Computed values

Compound & Space group & Case & Method & Conduction band minimum below the vacuum level [eV] & experiment \\
\hline
TiO$_{2}$-II & - & (001)-oriented surface, 4.9 Å thick film & GGA-PBE & 4.49 & TiO2 (phase not stated): electron affinity = 4.2 eV (approximate, solar cell photoanode) \\
AlIn$_{2}$P$_{2}$Sb & Imm2 & (010)-oriented surface, 10.6 Å thick film & GGA-PBE & 4.21 & - \\
Ag3In2BiO6 & C2/m & (010) surface, 15.3 Å film & PBEsol0 & 2.75 & - \\
O1-NiO$_{2}$ & - & two-dimensional crystal, 2 monolayers & PBE+D2 & 6.99 & - \\